At the r2SCAN meta-GGA level, monoclinic intermetallic Fe2Pd8Ag (space group C2/m) shows a plasma frequency of 4.26 eV, a rms Fermi velocity of 4.19 ×10⁵ m/s, a resistivity times mean free path of 16.0 ×10⁻¹⁶ Ω m², a lowest plasma frequency of 3.95 eV, a highest plasma frequency of 4.75 eV and a resistivity times mean free path along best axis of 14.1 ×10⁻¹⁶ Ω m².
At the r2SCAN meta-GGA level, trigonal intermetallic Zr2Rh3Au (space group P-3m1) shows a plasma frequency of 3.01 eV, a rms Fermi velocity of 4.12 ×10⁵ m/s, a resistivity times mean free path of 24.8 ×10⁻¹⁶ Ω m², a lowest plasma frequency of 2.84 eV, a highest plasma frequency of 3.09 eV and a resistivity times mean free path along best axis of 24.7 ×10⁻¹⁶ Ω m².
At the r2SCAN meta-GGA level, cubic intermetallic YScCu4 (space group F-43m) shows a plasma frequency of 5.10 eV, a rms Fermi velocity of 4.38 ×10⁵ m/s and a resistivity times mean free path of 8.58 ×10⁻¹⁶ Ω m².
According to r2SCAN meta-GGA, tetragonal intermetallic Hf4TaRu5 (space group P4/mmm) has a plasma frequency of 3.81 eV, a rms Fermi velocity of 4.80 ×10⁵ m/s, a resistivity times mean free path of 18.7 ×10⁻¹⁶ Ω m², a lowest plasma frequency of 3.01 eV, a highest plasma frequency of 4.15 eV and a resistivity times mean free path along best axis of 15.5 ×10⁻¹⁶ Ω m².